Computed values

LAK on r2SCAN geometries gives an O atom (bonded to 1 In and 2 Ga; 2.48 Å from the defect) at an O vacancy holding one H (charge -1; as H on metal; the missing O was bonded to 1 In and 2 Ga; nearest metals Ga at 1.4 Å, Ga at 1.6 Å, In at 2.4 Å, Ga at 2.9 Å and Ga at 3.4 Å) in indium gallium oxide (amorphous, 1 In per 5 Ga) (remark: such values missed their lab check; a learned potential made the glass; metals trap two of the electrons, and in HSE06 such forms are almost never as stable as charge +1) a ¹⁷O quadrupole coupling constant (C_Q) of 4.43 MHz.
LAK on r2SCAN geometries gives an O atom (bonded to 1 In, 1 Ga and 2 Zn; 3.62 Å from the defect) at interstitial H (charge -1; as H on metal; nearest metals Ga at 1.6 Å, Zn at 1.8 Å, Ga at 3.1 Å, In at 3.2 Å and Ga at 3.3 Å) in amorphous In-Ga-Zn oxide (In:Ga:Zn = 1:3:2) (remark: such values missed their lab check; a learned potential made the glass; usually not the lowest form at this charge) a ¹⁷O quadrupole coupling constant (C_Q) of 2.40 MHz.
DFT (r2SCAN) gives an O atom (bonded to 3 In and 1 Zn; 3.25 Å from the defect) at an O vacancy with one H 3.9 Å away (charge -1; as H on metal; the missing O was bonded to 2 In and 1 Zn; the metals nearest to the vacant site are Ga at 1.1 Å, Zn at 1.8 Å, Zn at 2.0 Å, In at 3.3 Å and Zn at 3.4 Å) in a-InGaZnO (In:Ga:Zn = 3:1:1) (remark: such values missed their lab check; a learned potential made the glass; it may ionize in a larger cell; metals trap two of the electrons, and in HSE06 such forms are almost never as stable as charge +1; the sign means little, as η is near 1) a ¹⁷O quadrupole coupling constant (C_Q) of 1.18 MHz and an EFG asymmetry parameter η of 0.91.
LAK on r2SCAN geometries predicts that an O atom (bonded to 2 In, 1 Ga and 1 Zn; 3.82 Å from the defect) at an O vacancy holding one H (charge -1; as H on metal; the missing O was bonded to 3 In; nearest metals In at 2.1 Å, In at 2.6 Å, In at 2.6 Å, Ga at 2.6 Å and Ga at 3.1 Å) in a-InGaZnO (In:Ga:Zn = 2:1:3) (remark: such values missed their lab check; a learned potential made the glass; the structure isn't a minimum in HSE06; it may ionize in a larger cell; metals trap two of the electrons, and in HSE06 such forms are almost never as stable as charge +1) has a ¹⁷O quadrupole coupling constant (C_Q) of 1.79 MHz.
HSE06 on r2SCAN geometries gives an O atom (bonded to 2 In and 2 Ga; to 2 In and 1 Ga without the defect; 2.53 Å from the defect) at an O vacancy holding two H (charge 0; as two H on metals; the missing O was bonded to 2 In and 2 Ga; nearest metals In at 1.9 Å, Ga at 2.1 Å, In at 2.1 Å, Ga at 2.9 Å and Ga at 3.4 Å) in indium gallium oxide (amorphous, 2 In per 1 Ga) (remark: such values missed their lab check; a learned potential made the glass; includes a lasting rearrangement of the glass) a ¹⁷O quadrupole coupling constant (C_Q) of 4.28 MHz.
LAK on r2SCAN geometries predicts that an O atom (bonded to 2 In and 3 Zn; 2.90 Å from the defect) at an O vacancy (charge 0; the missing O was bonded to 1 In and 3 Zn; nearest metals Zn at 1.5 Å, Zn at 1.7 Å, Zn at 1.8 Å, In at 2.8 Å and In at 2.9 Å) in indium zinc oxide (amorphous, 1 In per 2 Zn) (remark: such values missed their lab check; a learned potential made the glass) has a ¹⁷O quadrupole coupling constant (C_Q) of 1.68 MHz.
LAK on r2SCAN geometries gives an O atom (bonded to 2 Ga and 1 Zn; 3.62 Å from the defect) at an O vacancy (charge 0; the missing O was bonded to 3 Ga; nearest metals Ga at 1.6 Å, Ga at 1.6 Å, Ga at 2.9 Å, Zn at 3.7 Å and Ga at 3.7 Å) in gallium zinc oxide (amorphous, 5 Ga per 1 Zn) (remark: such values missed their lab check; a learned potential made the glass) a ¹⁷O quadrupole coupling constant (C_Q) of 4.79 MHz.
HSE06 on r2SCAN geometries gives an O atom (bonded to 2 In and 1 Zn; 2.57 Å from the defect) at interstitial H (charge -1; as H on metal; nearest metals Zn at 1.6 Å, In at 1.9 Å, Zn at 2.2 Å, In at 3.2 Å and In at 3.2 Å) in amorphous In-Zn oxide (In:Zn = 1:1) (remark: such values missed their lab check; a learned potential made the glass; usually not the lowest form at this charge) a ¹⁷O quadrupole coupling constant (C_Q) of 5.44 MHz.
HSE06 on r2SCAN geometries predicts that an O atom (bonded to 1 In, 2 Ga and 1 Zn at 1.86 to 2.31 Å) in a-InGaZnO (In:Ga:Zn = 1:4:1) (undefected host, quenched structure no. 4) (remark: such values missed their lab check; a learned potential made the glass) has a ¹⁷O quadrupole coupling constant (C_Q) of -3.59 MHz.
DFT (r2SCAN) gives an O atom (bonded to 3 Ga at 1.86 to 1.88 Å) (the 2nd highest in coupling of 3 such) in amorphous Ga-Zn oxide (Ga:Zn = 2:1) (defect-free, quenched sample 8) (remark: such values missed their lab check; a learned potential made the glass) a ¹⁷O quadrupole coupling constant (C_Q) of 5.51 MHz and an EFG asymmetry parameter η of 0.07.
HSE06 on r2SCAN geometries predicts that an O atom (bonded to 4 In; 2.98 Å from the defect) at an O vacancy with one H 2.5 Å away (charge -1; as H on metal; the missing O was bonded to 2 In, 1 Ga and 1 Zn; the metals nearest to the vacant site are In at 1.6 Å, Ga at 1.7 Å, Zn at 2.3 Å, In at 2.6 Å and In at 3.5 Å) in a-InGaZnO (In:Ga:Zn = 2:3:1) (remark: such values missed their lab check; a learned potential made the glass; metals trap two of the electrons, and in HSE06 such forms are almost never as stable as charge +1) has a ¹⁷O quadrupole coupling constant (C_Q) of -2.47 MHz.
HSE06 on r2SCAN geometries predicts that an O atom (bonded to 2 In and 1 Zn; 1.64 Å from the defect) at interstitial H (charge +1; as a hydroxyl; nearest metals In at 2.5 Å, In at 2.6 Å, In at 2.7 Å, In at 2.8 Å and Zn at 2.9 Å) in indium zinc oxide (amorphous, 5 In per 1 Zn) (remark: such values missed their lab check; a learned potential made the glass; the sign means little, as η is near 1) has a ¹⁷O quadrupole coupling constant (C_Q) of 3.39 MHz.
LAK on r2SCAN geometries gives an O atom (bonded to 3 Ga; 2.45 Å from the defect) at an O vacancy (charge +2; the missing O was bonded to 3 Ga; nearest metals Ga at 1.8 Å, Ga at 2.1 Å, Ga at 2.4 Å, Ga at 2.8 Å and Ga at 3.3 Å) in amorphous-phase Ga2O3 (remark: such values missed their lab check; a learned potential made the glass; the structure isn't a minimum in HSE06; includes a lasting rearrangement of the glass) a ¹⁷O quadrupole coupling constant (C_Q) of 6.04 MHz.
HSE06 on r2SCAN geometries predicts that an O atom (bonded to 2 In and 2 Zn at 1.96 to 2.20 Å) in indium zinc oxide (amorphous, 1 In per 5 Zn) (undefected host, quenched structure no. 4) (remark: such values missed their lab check; a learned potential made the glass; the sign means little, as η is near 1) has a ¹⁷O quadrupole coupling constant (C_Q) of -2.80 MHz.
DFT (r2SCAN) gives an O atom (bonded to 3 In and 1 Ga at 2.02 to 2.35 Å) in a-InGaZnO (In:Ga:Zn = 3:2:1) (undefected host, quenched structure no. 5) (remark: such values missed their lab check; a learned potential made the glass; the sign means little, as η is near 1) a ¹⁷O quadrupole coupling constant (C_Q) of 3.13 MHz and an EFG asymmetry parameter η of 0.97.
LAK on r2SCAN geometries predicts that an O atom (bonded to 4 Zn; 3.83 Å from the defect) at interstitial H (charge +1; as a hydroxyl; nearest metals Ga at 2.4 Å, Zn at 2.4 Å, Zn at 2.5 Å, Zn at 2.9 Å and Zn at 3.0 Å) in gallium zinc oxide (amorphous, 1 Ga per 2 Zn) (remark: such values missed their lab check; a learned potential made the glass; includes a lasting rearrangement of the glass) has a ¹⁷O quadrupole coupling constant (C_Q) of 1.50 MHz.
LAK on r2SCAN geometries gives an O atom (bonded to 2 In and 1 Ga; 2.71 Å from the defect) at interstitial H (charge -1; as H on metal; nearest metals Ga at 1.5 Å, Ga at 2.6 Å, Ga at 2.9 Å, In at 2.9 Å and Ga at 3.0 Å) in indium gallium oxide (amorphous, 1 In per 1 Ga) (remark: such values missed their lab check; a learned potential made the glass; usually not the lowest form at this charge; includes a lasting rearrangement of the glass) a ¹⁷O quadrupole coupling constant (C_Q) of 6.48 MHz.
DFT (r2SCAN) predicts that an O atom (bonded to 2 In and 1 Zn; 3.26 Å from the defect) at an O vacancy with one H 2.8 Å away (charge -1; as H on metal; the missing O was bonded to 3 In; the metals nearest to the vacant site are In at 1.4 Å, Zn at 2.0 Å, Zn at 2.4 Å, In at 2.5 Å and Zn at 3.2 Å) in indium zinc oxide (amorphous, 2 In per 1 Zn) (remark: such values missed their lab check; a learned potential made the glass; the structure isn't a minimum in HSE06; it may ionize in a larger cell; metals trap two of the electrons, and in HSE06 such forms are almost never as stable as charge +1) has a ¹⁷O quadrupole coupling constant (C_Q) of 5.31 MHz and an EFG asymmetry parameter η of 0.60.
DFT (r2SCAN) gives an O atom (bonded to 2 In, 1 Ga and 1 Zn; 3.84 Å from the defect) at an O vacancy holding one H (charge -1; as H on metal; the missing O was bonded to 1 In, 1 Ga and 2 Zn; nearest metals Zn at 1.3 Å, Ga at 1.9 Å, Zn at 1.9 Å, In at 2.6 Å and Ga at 3.2 Å) in melt-quenched amorphous InGaZnO4 (quench rate 3 K/ps) (remark: such values missed their lab check; a learned potential made the glass; it may ionize in a larger cell; metals trap two of the electrons, and in HSE06 such forms are almost never as stable as charge +1) a ¹⁷O quadrupole coupling constant (C_Q) of -2.17 MHz and an EFG asymmetry parameter η of 0.28.
HSE06 on r2SCAN geometries gives an O atom (bonded to 4 In; 3.90 Å from the defect) at an O vacancy with one H 3.6 Å away (charge -1; as H on metal; the missing O was bonded to 3 In and 1 Zn; the metals nearest to the vacant site are In at 1.7 Å, In at 2.0 Å, In at 2.3 Å, In at 3.5 Å and In at 3.9 Å) in amorphous In-Ga-Zn oxide (In:Ga:Zn = 10:1:1) (remark: such values missed their lab check; a learned potential made the glass; it may ionize in a larger cell; metals trap two of the electrons, and in HSE06 such forms are almost never as stable as charge +1) a ¹⁷O quadrupole coupling constant (C_Q) of 1.71 MHz.
LAK on r2SCAN geometries gives an O atom (bonded to 1 In and 2 Ga; 3.41 Å from the defect) at two interstitial H from a split H2 (charge 0; as one H on metal and a hydroxyl; the metals nearest to either H are In at 1.9 Å, In at 2.4 Å, Ga at 2.4 Å, In at 2.5 Å and In at 2.9 Å) in amorphous In-Ga oxide (In:Ga = 3:1) (remark: such values missed their lab check; a learned potential made the glass) a ¹⁷O quadrupole coupling constant (C_Q) of 4.41 MHz.
DFT (r2SCAN) predicts that an O atom (bonded to 3 Ga; 2.84 Å from the defect) at an O vacancy (charge +2; the missing O was bonded to 3 Ga; nearest metals Ga at 1.9 Å, Ga at 2.1 Å, Ga at 2.4 Å, Ga at 3.1 Å and In at 3.3 Å) in indium gallium oxide (amorphous, 1 In per 2 Ga) (remark: such values missed their lab check; a learned potential made the glass) has a ¹⁷O quadrupole coupling constant (C_Q) of 6.42 MHz and an EFG asymmetry parameter η of 0.09.
HSE06 on r2SCAN geometries gives an O atom (neighbours Ga at 1.82 Å (which has 4 O), Ga at 1.90 Å (3 O), Zn at 1.97 Å (4 O); 2.62 Å from the defect) at an O vacancy holding one H (charge +1; as H on metal; the missing O was bonded to 1 Ga and 2 Zn; nearest metals Zn at 1.8 Å, Ga at 1.8 Å, Ga at 2.8 Å, Zn at 2.9 Å and Zn at 3.4 Å) in amorphous In-Ga-Zn oxide (In:Ga:Zn = 1:3:6) (remark: such values missed their lab check; a learned potential made the glass) a ¹⁷O quadrupole coupling constant (C_Q) of 4.86 MHz and an EFG asymmetry parameter η of 0.08.
HSE06 on r2SCAN geometries gives an O atom (bonded to 1 Ga and 3 Zn; to 1 Ga and 2 Zn without the defect; 2.04 Å from the defect) at interstitial H (charge -1; as a hydroxyl; nearest metals Ga at 2.5 Å, Zn at 2.6 Å, Zn at 2.8 Å, Zn at 2.8 Å and Ga at 3.1 Å) in gallium zinc oxide (amorphous, 1 Ga per 1 Zn) (remark: such values missed their lab check; a learned potential made the glass; metals trap two of the electrons; includes a lasting rearrangement of the glass) a ¹⁷O quadrupole coupling constant (C_Q) of 6.01 MHz.
DFT (r2SCAN) predicts that an O atom (bonded to 1 Ga and 3 Zn; 3.46 Å from the defect) at an O vacancy (charge 0; the missing O was bonded to 2 Ga and 2 Zn; nearest metals Ga at 1.3 Å, Zn at 1.8 Å, Zn at 2.0 Å, Ga at 2.4 Å and Ga at 3.2 Å) in amorphous In-Ga-Zn oxide (In:Ga:Zn = 1:2:1) (remark: such values missed their lab check; a learned potential made the glass; includes a lasting rearrangement of the glass) has a ¹⁷O quadrupole coupling constant (C_Q) of 2.52 MHz and an EFG asymmetry parameter η of 0.71.
DFT (r2SCAN) predicts that an O atom (bonded to 2 In and 2 Zn at 2.03 to 2.44 Å) in a-InGaZnO (In:Ga:Zn = 5:1:6) (undefected host, quenched structure no. 7) (remark: such values missed their lab check; a learned potential made the glass) has a ¹⁷O quadrupole coupling constant (C_Q) of -2.47 MHz and an EFG asymmetry parameter η of 0.75.
LAK on r2SCAN geometries predicts that an O atom (bonded to 3 In; 3.25 Å from the defect) at interstitial H (charge +1; as a hydroxyl; nearest metals Zn at 2.4 Å, Zn at 2.4 Å, Zn at 2.5 Å, In at 2.7 Å and Zn at 2.8 Å) in a-InGaZnO (In:Ga:Zn = 1:1:2) (remark: such values missed their lab check; a learned potential made the glass; includes a lasting rearrangement of the glass) has a ¹⁷O quadrupole coupling constant (C_Q) of 5.74 MHz.
HSE06 on r2SCAN geometries gives an O atom (bonded to 1 In and 3 Zn; 2.96 Å from the defect) at an O vacancy with one H 3.9 Å away (charge -1; as H on metal; the missing O was bonded to 1 In and 3 Zn; the metals nearest to the vacant site are Zn at 1.5 Å, Zn at 1.7 Å, Zn at 1.8 Å, Zn at 2.6 Å and Zn at 2.9 Å) in amorphous In-Zn oxide (In:Zn = 1:3) (remark: such values missed their lab check; a learned potential made the glass; metals trap two of the electrons, and in HSE06 such forms are almost never as stable as charge +1; the sign means little, as η is near 1) a ¹⁷O quadrupole coupling constant (C_Q) of -1.63 MHz.
LAK on r2SCAN geometries predicts that an O atom (bonded to 4 Zn; 2.85 Å from the defect) at an O vacancy holding one H (charge -1; as H on metal; the missing O was bonded to 1 Ga and 2 Zn; nearest metals Ga at 1.5 Å, Zn at 1.5 Å, Zn at 1.9 Å, Zn at 3.1 Å and Zn at 3.2 Å) in gallium zinc oxide (amorphous, 1 Ga per 5 Zn) (remark: such values missed their lab check; a learned potential made the glass; it may ionize in a larger cell; metals trap two of the electrons, and in HSE06 such forms are almost never as stable as charge +1) has a ¹⁷O quadrupole coupling constant (C_Q) of 4.36 MHz.